compound; space group; theory; remark; Debye temperature from elastic constants [K]; experiment
Mo₂F₅; #15; PET-OMat-S (machine-learned potential); not the ground state; 252.7; -
ordered Ge₀.₁Si₀.₉; #160; PET-OMAD-S (machine-learned potential); -; 522.5; -
Li₂TaNbO₆; #148; LDA; -; 618.3; -
InAl₅PAs₅; #8; GFN1-xTB (tight binding); -; 287.8; -
CuAu-ordered copper indium sulfide; -; r2SCAN; -; 288.8; CuInS2 (I-42d): Debye temperature 273 K (T -> 0 K)
antimony (Sb); #194; LDA; -; 186.8; Sb (rhombohedral): Debye temperature 210 K (calorimetric, from specific heat between θ/2 and θ)
GaAl₂As₃; #119; GFN1-xTB (tight binding); -; 303.3; -
aluminum oxide (Al₂O₃); #160; rigid-ion Morse (force field); -; 800.5; Al2O3 (sapphire, R-3c): Debye temperature 900 K
In₂Ga₃AlN₆; #8; PET-OMat-S (machine-learned potential); -; 541.4; -
ordered ZnSe₀.₅Te₀.₅; #156; PET-OMat-S (machine-learned potential); -; 231.1; -
ordered CdSe₀.₂₅Te₀.₇₅; #25; PBEsol; -; 165.7; -
SZO (SrZrO₃); #127; MACE-MPA-0 (machine-learned potential); -; 554.5; -
In₂AlAs₃; #156; revPBE+D3(BJ); -; 271.0; -
GeC₃; #115; rev-vdW-DF2; -; 1053; -
Pb₃C₂Ge; #44; vdW-DF-C09; -; 209.2; -
ordered Ga₀.₂₅In₀.₇₅Sb; #38; r2SCAN; -; 212.6; -